Formula & Space group & System & Theory & Voronoi atomic spin population ρ [electrons] \\
\hline
diamond cubic Si & Fd-3m & vacancy of Si next to interstitial Li, charge +1, spin 1, about Cs symmetry, nucleus: Si with 3 Si at 2.32 to 2.36 Å and 1 Li at 2.54 Å, 4.26 Å from the atom with the most spin & PBEsol on HSE06 geometries & 0.241 \\